## Na2PtSe2 (Cmc21)
r²SCAN results
volume: 23 A^3/atom

## WSi2P4 (R3m)
r²SCAN+rVV10 with independent particles and HSE06's gap, where absorption reaches 1 per μm results
optical absorption edge taken at α = 1 μm⁻¹: 0.78 eV